{"compound": "β-Si₃N₄(0001) surface with 6.0 F and 6.0 NH per nm²", "system": "Hf atom (bonded to 4 O, and to F of the surface) of intact adsorbed Hf(OMe)4, 0.67 nm⁻² coverage", "method": "r²SCAN ΔSCF on r²SCAN+rVV10 geometries", "remark": "its lab check passed, but had no case like this; its calibration, in a metal, may not carry over; at best metastable, as a reacted form is lower; less sure for a transition metal in a compound", "BE(Hf 4f7/2) relative to E_vac of the surface prior to adsorption (single-line experimental calibration) [eV]": 21.39}
{"compound": "SiH₃Cl* → SiH₃* + Cl* on Ni/Si-terminated NiSi(111) with 2.6 preadsorbed PF₃ per nm²", "system": "supercell area of 1.16 nm²", "method": "r²SCAN+rVV10//rev-vdW-DF2", "remark": "the same calculation in rev-vdW-DF2 missed its lab check on clean surfaces' barriers; any barrier to entering the layer is left out", "transition-state energy relative to the gas-phase reactant [eV]": 0.19}
{"compound": "zirconium disilicide (ZrSi₂)", "space_group": "Cmcm, No. 63", "system": "Ge substituting for Si, most favorable crystallographically distinct site, rich conditions limited only by the pure elements or spontaneous vacancies, no other intermetallics or compounds included", "method": "RPBE on r²SCAN geometries", "remark": "not checked against measurements", "heat of solution of bulk germanium at the Zr-rich limit [eV]": -0.71, "heat of solution of bulk germanium at the Si-rich limit [eV]": 0.12}
{"compound": "densified a-SiO₂", "system": "reaction Si-O + NH3 → Si-NH2 + H-O of one molecule with one Si-O bond, single typical site: bond length 1.62 Å, Si under attack with 4 O neighbors, departing O with 2 Si neighbors and a bond angle of 125°", "method": "PBE0-D3(BJ) on r²SCAN+rVV10 geometries", "remark": "barely checked against measurements; the glass is a bond-switching model; probably about 0.2 eV too low, to judge by coupled cluster on molecules; a higher saddle may lie on the way", "TS energy (relative to the isolated molecule and bare glass) [eV]": 2.51}
{"compound": "the aqueous cleavage of the Si-O bond of Si(OH)3-OTi(OH)3 (a cluster model of a silicate of Ti) by water", "system": "3 further explicit waters, in pure water, associative path", "method": "PBE0-D3(BJ)/SMD//B3LYP-D4", "remark": "this method missed its lab check; includes the metal's uptake of water; the metal may hold too few waters; forms with a further bridge, which can be much lower, were left out", "ΔG of the reactant complex vs. separated reactants (25 °C) [kJ/mol]": 0.1, "relative Gibbs energy of the intermediate adduct (25 °C, separated reactants taken as zero) [kJ/mol]": 53.4}
{"compound": "amorphous indium gallium oxide with an atomic In:Ga ratio of 1:5", "system": "O atom (neighbours Ga at 1.86 Å (which has 4 O), Ga at 1.90 Å (5 O), Ga at 1.90 Å (5 O)), quenched sample no. 6, free of defects, convolved with a 1 eV broadening function, energies calibrated on the observed peak of ZnO", "method": "r²SCAN with half a core hole", "remark": "such values missed their lab check; a learned potential made the glass", "O K-edge absorption onset at a cross section of 0.25 Mb [eV]": 533.47, "O K-edge XAS centroid (528–548 eV) [eV]": 539.44, "O K-edge XAS peak position (only peak) [eV]": 537.5}
{"compound": "clean monoclinic HfO₂(001) surface", "system": "Si atom (bonded to 3 C and Cl) of intact adsorbed SiMe3Cl, 0.95 nm⁻² coverage", "method": "r²SCAN+rVV10", "remark": "the surface is metastable, as it has a lower form; at best metastable, as a reacted form is lower; a bond of the surface opens", "smallest bond length d(Si–C) [Å]": 1.84, "maximum bond distance r_max(Si–C) [Å]": 1.85, "Si–Cl bond length [Å]": 2.19, "perpendicular height above the outermost heavy atom of the adsorbate-free substrate [Å]": 2.8}
{"compound": "hydroxylated (-111) face of monoclinic-phase ZrO₂ with bridge-bonded OH at an areal density of 4.5 nm⁻²", "system": "band of the Hf-Cl stretch of Cl bonded to Hf (mixed with the antisymmetric Zr-O stretch of O bonded to Hf and two Zr; one mode per cell) at the reacting site after the step O-H* + HfCl4 → O-HfCl3* + HCl, 1.3 nm² surface cell", "method": "r²SCAN+rVV10", "remark": "not checked against measurements; the product may have lower forms; less sure, as it couples to atoms that were held", "infrared band strength per cell for out-of-plane polarisation [km/mol]": 10}
{"compound": "ZnTe", "space_group": "F-43m", "system": "interstitial H at the Te core of the 30° Shockley partial, Burgers vector 1/6⟨112⟩, line along ⟨110⟩, glide plane (111), lowest core structure found, one defect per 17.3 Å of line", "method": "dielectric-dependent r²SCAN hybrid on r²SCAN geometries", "remark": "the same calculation in r2SCAN missed its lab check in Si; includes the potential of a charged line, which depends on the cell", "binding energy to the dislocation in charge state +1 (positive = attractive) [eV]": 1.46}
{"compound": "m-phase HfO₂(001) film between TiN(111) contacts", "system": "added N atom (bonded to 3 Ti at 2.11 to 2.34 Å and 2 Hf at 2.14 to 2.17 Å; 1.4 Å outside the electrode's outer plane) at interstitial N (1.4 Å outside the electrode's outer plane) in a stack", "method": "LAK ΔSCF on r²SCAN geometries", "remark": "atoms' shifts narrowly missed their lab check; one small model of the interface", "N 1s BE (vs. E_F, calibrated to one measured line) [eV]": 397.26, "N 1s CLS vs. the average BE in the defect-free electrode interior [eV]": 0.26}
{"compound": "gas-phase formation of HfCl₂F₂ and HCl from HfCl₃F and HF by protonolysis", "method": "PBE0-D3(BJ)//ωB97X-D3(BJ)", "remark": "the same calculation in ωB97M-V missed its lab check on activation energies", "enthalpy of activation at 298 K (singlet pathway, from separated reactants) [kJ/mol]": -8.8}
{"compound": "reaction Cu(vtms)* → Cu* + vtms* on Al/Cu-terminated η2-CuAl(001) (axes b < c < a)", "system": "vtms: vinyltrimethylsilane, SiC5H12", "method": "optB88-vdW//rev-vdW-DF2", "remark": "this method puts whole depositions too far uphill", "reaction energy at infinite separation of the adsorbed species [eV]": -0.27}
{"compound": "pristine Rh(111)", "system": "C atom (in C3NiO3; bonded to O and Ni, and to Rh of the surface; one of 2 alike) of the adsorbed product of the step Ni(CO)4 → Ni(CO)3* + CO*, 1.01 nm⁻² coverage", "method": "RPBE ΔSCF on r²SCAN+rVV10 geometries", "remark": "its lab check passed, but had no case like this; the product may have lower forms", "C 1s binding energy (referenced to the Fermi level, calibrated to one measured line) [eV]": 285.60}
{"compound": "the reaction CH3CH2OH* + I* → CH3CH2O* + HI* on Mo(110) precovered with 5.3 I per nm²", "system": "1.12 nm² cell", "method": "RPBE//rev-vdW-DF2", "remark": "the layer rearranges into a higher form than its reference, and a lower one may exist", "E_a relative to separately adsorbed reactants [eV]": 1.84, "reverse reaction barrier with respect to separately adsorbed products [eV]": 0.71, "change in transition-state energy from the clean surface, with both energies relative to the gas [eV]": 1.85}
{"compound": "first transition state in the aqueous cleavage of the Si-N bond of Si(OPO(OH)2)(OH)2-NHSiH3 (a cluster model of nitride in phosphoric acid) by HF with HCl", "system": "3 further explicit waters, etchant at 1 mol/L, its parts already together, associative path; at this point: Si-F forms and H transfer", "method": "ωB97M-V/SMD//B3LYP-D4", "WBI of the Si–N bond to the leaving group": 0.56, "partial charge on the central Si from IAO population analysis [e]": 1.90, "partial charge on the leaving nitrogen from intrinsic atomic orbital analysis [e]": -0.96, "Wiberg bond index of the forming Si–F bond": 0.15}
{"compound": "amorphous indium zinc oxide with an atomic In:Zn ratio of 1:5", "system": "O atom (of a hydroxyl; neighbours Zn at 2.03 Å (which has 4 O), Zn at 2.13 Å (5 O), In at 2.19 Å (5 O); H at 1.011 Å; 1.01 Å from the defect) at interstitial H (charge -1; as a hydroxyl; nearest metals Zn at 2.5 Å, Zn at 2.6 Å, Zn at 2.6 Å, Zn at 2.7 Å and In at 2.7 Å)", "method": "r2SCAN", "remark": "such values missed their lab check; a learned potential made the glass; it may ionize in a larger cell; metals trap two of the electrons, and in HSE06 such forms are almost never as stable as charge +1; includes a lasting rearrangement of the glass", "oxygen-17 quadrupolar coupling C_Q [MHz]": -3.80, "electric field gradient asymmetry parameter": 0.72}
{"compound": "cubic boron nitride", "system": "Geᵢ diffusion, path: the lowest for long-range travel, charge 0", "method": "r2SCAN", "remark": "not checked against measurements", "migration energy barrier [eV]": 6.06, "activation volume for migration (positive when the barrier increases with pressure) [Å3]": -0.3, "minimum ∂E_m/∂ε_biax over orientations, (001) plane, tensile strain positive [meV/%]": -81, "highest slope of migration energy vs. tensile biaxial strain in the (001) plane among hop orientations [meV/%]": 58, "min. dE_m/dε over orientations (uniaxial stress ∥ [110], tensile ε > 0) [meV/%]": -129, "maximum strain derivative of the migration barrier over orientations, uniaxial stress along [110] (tensile strain positive) [meV/%]": 121}
{"compound": "hafnium zirconate (HfZrO₄)", "space_group": "P-1, No. 2", "system": "Pt substituting for Zr, ordered alloy, at the chemical-potential limit that minimizes the defect formation energy, μ_Pt = 0 eV and μ_Zr = -9.04 eV referenced to the elements", "method": "r²SCAN with HSE06 band edges", "remark": "an unsure finite-size correction; not checked against measurements", "defect formation energy at the valence band maximum (q = -4) [eV]": 16.37}
{"compound": "SiCl₄ adsorbed on the Si-terminated (111) face of C54-type TiSi₂ after preadsorption of 8.8 Br atoms per nm²", "system": "supercell area of 1.36 nm²", "method": "rev-vdW-DF2", "remark": "the surface itself rearranges; the layer has a lower arrangement that the search missed; may include a further rebuilding of the surface; the layer is metastable", "net Bader charge of the adsorbate [e]": -0.01, "adsorbate-induced work function change [eV]": -0.05, "highest harmonic vibrational frequency of the adsorbate [cm⁻¹]": 595}
{"compound": "interstitial O near the SiO₂/4H-SiC interfaces on both polar faces", "system": "0.7 Å into the amorphous SiO2 from interface 1, the Si face, (0001), of 4H-SiC against SiO2, bonded to 1 C + 1 Si at charge +2, bonded to 1 Si at charge -2", "method": "TASK", "remark": "one site in one model; the same calculation in HSE06 missed its lab check", "+2/0 trap level above the valence band edge of 4H-SiC [eV]": 0.17}
{"compound": "gaseous Co(allyl)", "system": "name: (allyl)cobalt", "method": "G0W0@ωB97X-D3(BJ)//ωB97X-D3(BJ)", "remark": "not checked against measurements", "ionization energy of occupied level 13, counted from the highest, degenerate levels grouped [eV]": 14.1, "ionization energy of occupied level 14, counted from the highest, degenerate levels grouped [eV]": 15.7, "ionization energy of occupied level 15, counted from the highest, degenerate levels grouped [eV]": 18.0, "ionization energy of occupied level 16, counted from the highest, degenerate levels grouped [eV]": 21.0, "ionization energy of occupied level 17, counted from the highest, degenerate levels grouped [eV]": 24.5}
{"compound": "partially F-exchanged GaN(10-10) (1.0 OH per nm² replaced by F), originally with one OH on each top Ga and one H on each top N", "system": "reaction OH(surface) + HF(g) → F(surface) + H2O(g), 0.99 nm² supercell", "method": "r²SCAN+rVV10", "remark": "not checked against measurements", "integral reaction energy at this coverage, averaged from zero coverage [eV]": -0.26}
{"compound": "Si(100)-(2×1), with one H on each dimer atom, then modified (added HCl: 5.1 per nm²)", "system": "recoil ejection of SiH3 from the surface, kick along the outward normal to the group SiH3 as a whole, which has 1 Si-Si bond to the surface and whose Si lies 2.39 Å below the highest atom, 1.18 nm² cell at 0 K, one trajectory after a recoil of 4.047 eV", "method": "r²SCAN molecular dynamics", "force on SiH₃ at 10.43 fs (positive back toward the surface) [eV/Å]": 2.16, "force on SiH₃ at 23.01 fs (positive back toward the surface) [eV/Å]": 2.18, "force on SiH₃ at 38.41 fs (positive back toward the surface) [eV/Å]": 1.75, "force on SiH₃ at 62.61 fs (positive back toward the surface) [eV/Å]": 0.93, "force on SiH₃ at 97.7 fs (positive back toward the surface) [eV/Å]": 0.29, "force on SiH₃ at 147.89 fs (positive back toward the surface) [eV/Å]": -0.04}
{"compound": "Si2H6 adsorbed on Si-terminated TaSi2(10-12) precovered with 15.7 F per nm²", "system": "1.53 nm² cell", "method": "rev-vdW-DF2", "remark": "the surface itself rearranges; the layer rearranges into a lower form than its reference; it may split as it lands; the layer has a lower arrangement that the search missed; the search may have missed a lower arrangement of the layer; may include a further rebuilding of the surface", "net Bader charge of the adsorbate [e]": 0.12, "adsorbate-induced work function change [eV]": -0.57, "highest harmonic vibrational frequency of the adsorbate [cm⁻¹]": 2196}
{"compound": "amorphous gallium zinc oxide with an atomic Ga:Zn ratio of 1:5", "system": "Zn atom (with a share of the trapped electrons; neighbours O at 1.92, 1.97 and 2.11 Å; nearest metal Zn at 2.38 Å; 1.75 Å from the defect) at an O vacancy (charge 0; the missing O was bonded to 4 Zn; nearest metals Zn at 1.6 Å, Zn at 1.7 Å, Zn at 1.9 Å, Zn at 2.4 Å and Zn at 3.1 Å)", "method": "LAK on r²SCAN geometries", "remark": "such values missed their lab check; a learned potential made the glass", "⁶⁷Zn quadrupolar coupling constant C_Q [MHz]": 20.9, "electric field gradient asymmetry parameter": 0.21}
{"compound": "α-aluminum(III) oxide", "system": "Ca substituting for Al paired with an interstitial H atom, charge +2, spin 1, about C1 symmetry, nucleus: H with 1 O at 0.99 Å, part of the defect, 6.44 Å from the atom with the most spin", "method": "DD-PBE0 on HSE06 geometries", "A_iso(¹H) [MHz]": 0.12, "¹H anisotropic hyperfine constant b (A∥ = a + 2b) [MHz]": 0.47, "∫(ρ↑ − ρ↓) dV over the atom's Voronoi cell [electrons]": 0.000}
{"compound": "pristine W(110)", "system": "N atom (bonded to 2 C and Hf) of intact adsorbed Hf(NEtMe)4, 0.67 nm⁻² coverage", "method": "r²SCAN on r²SCAN+rVV10 geometries", "ground-state QTAIM charge of N [e]": -1.29}
{"compound": "tantalum heminitride (Ta₂N)", "space_group": "P-31m, No. 162", "system": "Ca diffusing by the vacancy mechanism, substitutional on the Ta site, paired with V_Ta", "method": "r2SCAN", "Q_B(Ca, TS) from Bader charge analysis [e]": 1.20, "μ(Ca) at the transition state [μB]": 0, "relaxation volume at the saddle point [Å3]": 4.8, "shortest Ca–N separation in the transition-state geometry [Å]": 2.25}
{"compound": "subsurface B migration toward the (10-11) surface of Ru", "system": "1.5 B atoms/nm², from the most stable subsurface site within 2.15 Å of the surface to the most stable surface site", "method": "BEEF-vdW on rescaled rev-vdW-DF2 geometries", "remark": "not checked against measurements; a host atom moved far off its site", "overall activation barrier E_a (not ZPE-corrected) [eV]": 0.49}
{"compound": "alpha-quartz GeO2", "space_group": "P3121", "system": "Al on Ge's site next to N on O's site, in its lowest form at each charge", "method": "r2SCAN", "remark": "the pair may not be bound; not checked against measurements", "(0/-) acceptor level above the valence band [eV]": 2.06, "pressure dependence of the (0/-1) level above E_V, d(E_T − E_V)/dP [meV/GPa]": -21, "shift per unit pressure of the (0/-1) trap depth measured from the conduction band edge, E_C − E_T [meV/GPa]": 63}
{"compound": "clean (100) facet of the cubic polymorph of TaN (distorted structure)", "system": "I atom (bonded to Hf, and to Ta of the surface; one of 4 alike) of intact adsorbed HfI4, 0.65 nm⁻² coverage", "method": "RPBE ΔSCF on r²SCAN+rVV10 geometries", "remark": "its lab check passed, but had no case like this; the thin slab distorts; the surface is metastable, as it has a lower form; the slab is probably too thin, so it may be 0.4 eV off", "I 3d5/2 binding energy (referenced to the Fermi level, calibrated to one measured line) [eV]": 620.45}
{"compound": "bare Cu(111)", "system": "surface Cu atom (bonded to H and 9 Cu; level with the adsorbate-free surface's top heavy atom; one of 3 alike) beside reacted SiH3(OH) (split into H3OSi (on Cu) and H (on Cu)), coverage 1.14 per nm²", "method": "RPBE ΔSCF on r²SCAN+rVV10 geometries", "remark": "its lab check passed, but had no case like this; other products may be lower", "Cu 2p3/2 binding energy (referenced to the Fermi level, calibrated to one measured line) [eV]": 932.69, "Cu 2p3/2 core-level shift with respect to the substrate line [eV]": -0.12}